Computed values

transition-state theory on ωB97M-V//r2SCAN+rVV10 run on amorphous Si₃N₄ with surface densities of 4.3 NH₂ and 4.3 NH per nm², HfCl4 adsorbed on a full inhibitor layer of benzenethiol (bound by PhSH + NH2* → C6H5S* + NH3; 3.4 per nm²), less one molecule per cell,, 1.16 nm² supercell (remark: not checked against measurements; one patch of a glass that a learned potential made; the slab has a lower form; with estimated vibrations) finished: Arrhenius E_des for intact molecular desorption at 250 °C = 1.48 eV, log10 of the rate coefficient for molecular desorption in s⁻¹ at 150 °C = 1.0, log10 of the rate coefficient for molecular desorption in s⁻¹ at 250 °C = 4.4, log10 of the rate coefficient for molecular desorption in s⁻¹ at 350 °C = 6.6
DFT-PBEsol run on orthorhombic antipolar HfO₂ (space group No. 61, Pbca) containing cerium on 37.5% of its cation sites, no applied stress, one SQS realization with cell contents Hf₂₀Ce₁₂O₆₄ (remark: not checked against measurements) finished: computed band-gap energy (counting any defect levels) = 1.92 eV
r2SCAN ΔSCF on r2SCAN+rVV10 geometries run on bare NiSi (010) substrate (Pnma axes, b < a, c), surface Ni atom (bonded to 4 Si, and to N of the adsorbate; level with the adsorbate-free surface's top heavy atom) beside adsorbed atomic N, coverage = 0.89/nm2 (remark: its lab check passed, but had no case like this; the thin slab distorts; the surface is metastable, as it has a lower form) finished: Ni 2p3/2 core-level shift with respect to the substrate line = -1.02 eV, initial-state component of the Ni 2p3/2 binding energy shift with respect to the substrate line = -0.88 eV, screening component of the substrate-referenced nickel 2p3/2 binding-energy shift = -0.14 eV
binary-encounter-Bethe (BEB) theory on Hartree-Fock orbitals with an ωB97M-V threshold run on gaseous pyridine (remark: not checked against measurements) finished: k_ion (Maxwellian electrons, k_BT = 2 eV) = 2.9e-16 m³/s, k_ion (Maxwellian electrons, k_BT = 3 eV) = 2.3e-15 m³/s, k_ion (Maxwellian electrons, k_BT = 5 eV) = 1.5e-14 m³/s, k_ion (Maxwellian electrons, k_BT = 10 eV) = 7.7e-14 m³/s
PBEsol on r2SCAN geometries run on substitutional sodium on an tantalum site in a-Ta₂N, averaged over sites (remark: not checked against measurements; a learned potential made the glass) finished: substitution energy with bulk Na and bulk Ta as reference states = 2.20 eV
DD-r2SCAN run on rutile SnO₂, Sn-site Ru, charge-state-specific ground-state geometry (remark: not checked against measurements) finished: relaxation volume for q = +1, E_F at the VBM = -5.1 Å3, Ω_rel for q = +1 with E_F at the conduction-band minimum = 3.5 Å3
HSE06 (partly with r2SCAN force constants) + T-matrix and Boltzmann transport run on beta-Ga₂O₃ (C2/m), O vacancy, neutral defects on four-coordinate oxygen sites, 1 × 10^20 per cm³, orientationally averaged (remark: the same calculation in r2SCAN missed its lab check; probably a little high, from the phonon mesh; a lower structure may have been missed; this charge state may not be the stable one) finished: relative lowering of the 300 K lattice thermal conductivity = 16 %, excess thermal resistivity at 300 K = 12 m K/kW
ωB97M-V//ωB97X-D3(BJ) run on gas-phase dissociative ionization e⁻ + SnMe3(vinyl) → SnMe3 + C2H3⁺ + 2 e⁻ (remark: not checked against measurements) finished: thermochemical threshold at 0 K = 11.77 eV
B3LYP-D4/C-PCM run on SiH(GeH₃)F-H + HO₂⁻ reaction (Si-H oxidation in water, cluster model of SiGe), stepwise oxidation mechanism, 3 additional explicit waters, etchant concentration 1 mol/L (remark: this method missed its lab check) finished: Gibbs free energy increase at 25 °C between the two points that define the ωB97M-V barrier = 54.2 kJ mol⁻¹
DFT (r2SCAN) run on Al at the Σ9 (111)/(1̄1̄5)[11̄0] ATGB of fcc Cu, replacing copper 1.4 Å from the grain-boundary plane, one solute atom for every 1.00 nm² (remark: this method missed its lab check) finished: E_seg vs. substitutional solute in bulk Cu (E_seg < 0: segregation favored) = -0.04 eV
transition-state theory on ωB97M-V//r2SCAN+rVV10 run on amorphous SiO₂ with 4.1 OH/nm², reaction O-[C3H9Si]* + HfCp(OMe)3 → O-Hf(C5H5)(OMe)2* + [C3H9Si]OMe (HfCp(OMe)3 = (cyclopentadienyl)trimethoxohafnium) at a full inhibitor layer of (dimethylamino)trimethylsilane (bound by SiMe3(NMe2) + H* → SiC3H9* + C2H7N; 2.8 per nm²), less one molecule per cell,, surface cell area 1.45 nm², p = 10 Pa (remark: not checked against measurements; an unconfirmed saddle; one patch of a glass that a learned potential made; the separated products may be too high; the slab has a lower form; with estimated vibrations) finished: base-10 logarithm of the per-site net rate in s⁻¹ at 150 °C, assuming no competing reactions = -14.5, base-10 logarithm of the per-site net rate in s⁻¹ at 250 °C, assuming no competing reactions = -12.7, base-10 logarithm of the per-site net rate in s⁻¹ at 350 °C, assuming no competing reactions = -11.5
DFT (r2SCAN) run on fluorine interstitial (F_i) in a-In-Ga-Zn-O with In:Ga:Zn = 1:4:1, site of a twofold-coordinated fluoride anion at charge -1, F–Ga and F–In distances of 2.02 and 2.11 Å respectively, Fermi energy at the conduction band edge, with respect to ½F₂ (remark: a learned potential made the glass; not checked against measurements; one site in one model) finished: formation energy in charge state -1 = -3.48 eV
PBE0-D3(BJ) run on the gas-phase reaction Ca(OMe)2 → Ca(OMe) + OMe (remark: not checked against measurements) finished: bond dissociation enthalpy, ΔH_298 = 372.8 kJ mol⁻¹, reaction entropy at a temperature of 298 K and a pressure of 1 bar = 141 J/(mol K)
r2SCAN + T-matrix and Boltzmann transport run on zincblende GaP (F4̄3m), P-site Sn, charge state -1, free-carrier scattering neglected, defect concentration 1 × 10²⁰ cm⁻³ (remark: this method missed its lab check on dopants that give free carriers) finished: average phonon-defect scattering rate at 0.5 THz due to the mass difference only = 0.015 ns⁻¹, average phonon-defect scattering rate at 1 THz due to the mass difference only = 0.29 ns⁻¹, average phonon-defect scattering rate at 1.5 THz due to the mass difference only = 2.3 ns⁻¹, average phonon-defect scattering rate at 2 THz due to the mass difference only = 16 ns⁻¹, average phonon-defect scattering rate at 3 THz due to the mass difference only = 34 ns⁻¹
r2SCAN+rVV10 run on free-standing 2H-MoSe₂ monolayer with an N interstitial inside the layer finished: stable charge state at midgap Fermi level = 0.00 e
HISS + one-dimensional multiphonon theory with HSE06 coupling run on orthorhombic HfO₂ (Pca2₁), Hf-site Ta, M_tot = 0 μ_B at q = +1, M_tot = 1 μ_B at q = 0 (remark: other routes probably dominate; near or past the s-wave limit, so it only shows fast capture; such values missed their lab check badly, and real capture can be far faster) finished: σ_n(T = 300 K) for direct multiphonon capture of an electron at a defect of charge +1 = 1.2e-15 cm²
r2SCAN on r2SCAN+rVV10 geometries run on clean Si-Co-Si trilayer-terminated CoSi₂(111), O atom (bonded to C, and to Si of the surface; accepting an H bond from O) of intact adsorbed acetylacetone (enol), coverage = 0.91/nm2 finished: Bader atomic charge q(O) in the electronic ground state = -1.33 e, Bader charge on core-ionised O, counting the hole's positive charge = -0.82 e, increase in the adsorbate's Bader electron population with the core hole (an overestimate of the charge transfer) = 0.55
optB88-vdW//rev-vdW-DF2 run on the reaction cyclo[C(CH2CH3)CH2CH2CHCH]* → EtCpH* + H* on Al-terminated RuAl(100), EtCpH: 1-ethylcyclopentadiene (remark: the same calculation in rev-vdW-DF2 missed its lab check) finished: forward barrier E_a,fwd, referenced to the adsorbed reactant = 1.31 eV
B2GP-PLYP-D3(BJ)//ωB97X-D3(BJ) run on gas-phase ion-pair formation e⁻ + BMe2(NSi2H6) → BMe(NSi2H6)⁺ + CH3⁻ + e⁻ (remark: not checked against measurements) finished: thermochemical threshold at 0 K = 9.66 eV
ωB97M-V without VV10//ωB97X-D3(BJ) run on gaseous Si(tBu)F3, name: (tert-butyl)trifluorosilane finished: permanent dipole moment (PDM) = 2.57 D
optB88-vdW//rev-vdW-DF2 run on reaction Ru(chd)(CO)3* → Ru(cyclo[CH2CHCHCHCHCH])(CO)3* + H* on Ru/Si-terminated CsCl-type RuSi(110), chd: 1,3-cyclohexadiene (remark: this method puts whole depositions too far uphill) finished: reaction energy at infinite separation of the adsorbed species = -0.96 eV
transition-state theory on HSE06-D3(BJ)//r2SCAN+rVV10 run on clean p(2×2)-reconstructed Si(100) surface with buckled dimers, etch step (*Si)2(*SiCl)SiCl → (*Si)2SiCl2 + *Si (Cl moving from its neighbour; once the site has reacted with 1 Cl2), 1.18 nm² surface cell (remark: r2SCAN+rVV10 missed its lab check on barriers) finished: log10(k [s⁻¹]) of the activated step at 25 °C = -17.9, log10(k [s⁻¹]) of the activated step at 250 °C = -4.7, log10(k [s⁻¹]) of the activated step at 600 °C = 2.4
B2GP-PLYP-D3(BJ)//ωB97X-D3(BJ) run on V(NH₂)₂ + NH₂ dissociation channel of the isolated V(NH₂)₃ molecule (remark: not checked against measurements) finished: bond cleavage energy at 0 K = 3.41 eV
DFT-PBEsol run on Be-substituted rocksalt MgO (1 Be_Mg per 16-f.u. cell), (001) film coherently strained to TiN, space group Cm (remark: not checked against measurements) finished: strain energy referenced to the fully relaxed, stress-free cell = 0.1 meV per formula unit, average in-plane normal stress (positive in tension) = 0.5 GPa, biaxial strain (positive = tensile) = 0.17 %